First-principles data

Crystal & Symmetry & Method & Average plasma frequency [eV] \\
\hline
orthorhombic MnRh6Zn5 & Cmmm & r²SCAN, from the Fermi surface & 3.60 \\
tetragonal GdCoSi & P4/nmm & r²SCAN, from the Fermi surface & 2.85 \\